First-principles data

rev-vdW-DF2 gives AlRhCo2 (P4/mmm, No. 123) (remark: doubtful: it includes the strain energy of another functional's geometry) an E_f of -0.3 eV atom⁻¹.
MACE-MPA-0 (machine-learned potential) predicts that MnIr (P4/mmm, No. 123) has an E_f of -0.2 eV atom⁻¹.
Experiment gives USb2 (P4/nmm) a formation enthalpy of -173.6 kJ/mol (298.15 K, direct reaction calorimetry). DFT (PBEsol) gives USb2 (P4/nmm, No. 129) an E_f of -0.2 eV atom⁻¹.
r²SCAN-L gives Sc4RuAg3 (P4/mmm) an E_f of -0.3 eV atom⁻¹.
DFT (r2SCAN) gives CuRh (I4_1/amd, No. 141) an E_f of 0.1 eV atom⁻¹.
PET-OMat-S (machine-learned potential) predicts that PtAuPb2 (P-3m1) has an E_f of -0.2 eV atom⁻¹.
rSCAN gives C6H8I2N2Ni (P2/c) (remark: doubtful: it includes the strain energy of another functional's geometry) an E_f of -0.2 eV atom⁻¹.
MS-B86bl predicts that ThNI (P4/nmm) (remark: doubtful: it includes the strain energy of another functional's geometry) has an E_f of -1.7 eV atom⁻¹.
optB88-vdW gives C10H10AgN2S8 (P-1, No. 2) an E_f of 0.0 eV atom⁻¹.
revTPSS gives VMo2NbO8 (P2/m) (remark: doubtful: it includes the strain energy of another functional's geometry) an E_f of -2.0 eV atom⁻¹.
SOGGA11 gives Au6ZnGa (P-6m2) an E_f of -0.1 eV atom⁻¹.
SevenNet-l3i5 (machine-learned potential) gives YMg4Na3 (P4/mmm, No. 123) an E_f of 0.1 eV atom⁻¹.
AM05 gives ordered NaSi0.75Ge0.25 (Pmm2, No. 25) (remark: doubtful: it includes the strain energy of another functional's geometry) an E_f of 0.0 eV atom⁻¹.
SevenNet-0 (machine-learned potential) predicts that In3Ga3N5As (P3m1) has an E_f of 0.0 eV atom⁻¹.
optB88-vdW gives Ag5Zn3La2 (C2, No. 5) (remark: doubtful: it includes the strain energy of another functional's geometry) an E_f of -0.2 eV atom⁻¹.
PET-OMat-S+D3(BJ) (machine-learned potential) gives RbGeBiI6 (P312) an E_f of -0.9 eV atom⁻¹.
SevenNet-l3i5 (machine-learned potential) predicts that HgAg2Yb3Ge3 (Imm2, No. 44) has an E_f of -0.5 eV atom⁻¹.
AM05 predicts that Sr3GeO5 (P-43m, No. 215) has an E_f of -2.6 eV atom⁻¹.
BEEF-vdW predicts that Co7Ti2 (Fmmm, No. 69) (remark: doubtful: it includes the strain energy of another functional's geometry) has an E_f of -0.2 eV atom⁻¹.
hybrid DFT (HSE06) predicts that SnPbIn2Rb2 (P4mm, No. 99) (remark: doubtful: it includes the strain energy of another functional's geometry) has an E_f of -0.2 eV atom⁻¹.
rev-vdW-DF2 predicts that Nb3VO10 (Pm) has an E_f of -2.7 eV atom⁻¹.
SevenNet-0+D3(BJ) (machine-learned potential) predicts that ordered BiSe1.5S0.5 (Cm, No. 8) has an E_f of -0.4 eV atom⁻¹.
MS1 gives Sn3In4 (R-3m, No. 166) (remark: doubtful: it includes the strain energy of another functional's geometry) an E_f of 0.1 eV atom⁻¹.
LAK gives ZnAgSc2 (Cmcm, No. 63) (remark: doubtful: it includes the strain energy of another functional's geometry) an E_f of -0.2 eV atom⁻¹.
DFT (r2SCAN) gives AuAlS2 (I-42d) an E_f of -0.7 eV atom⁻¹.
AM05 gives ordered WGe0.75Si1.25 (Cm, No. 8) an E_f of -0.3 eV atom⁻¹.
DFT (r2SCAN) predicts that ordered Hf0.5Zr0.5N (C2/m, No. 12) has an E_f of -2.0 eV atom⁻¹.
AM05 gives In2AsPS6 (Pmmn, No. 59) (remark: doubtful: it includes the strain energy of another functional's geometry) an E_f of -0.1 eV atom⁻¹.
DFT (PBEsol) gives LaMnSiN (P4/nmm) an E_f of -1.0 eV atom⁻¹.
SCAN gives InScTe2 (P-3m1, No. 164) an E_f of -0.9 eV atom⁻¹.
DFT (r2SCAN) predicts that CrNbHf4N6 (Amm2, No. 38) has an E_f of -1.5 eV atom⁻¹.
DFT (PBEsol) gives CuAlCo5 (I4mm, No. 107) an E_f of 0.0 eV atom⁻¹.